Computed values

[HSE06 on r2SCAN geometries] a-InGaZnO₄ (low density, 5.24 g/cc), Ga atom (neighbours O at 1.88, 1.90 and 1.92 Å; H at 1.58 Å; nearest metal In at 3.05 Å; 1.58 Å from the defect) at an O vacancy holding one H (charge +1; as H on metal; the missing O was bonded to 2 Ga and 1 Zn; nearest metals Ga at 1.8 Å, Ga at 2.1 Å, Zn at 2.7 Å, In at 3.6 Å and In at 3.9 Å) (remark: such values missed their lab check; a learned potential made the glass): quadrupole coupling C_Q of ⁷¹Ga = -24.1 MHz, field-gradient asymmetry η = 0.83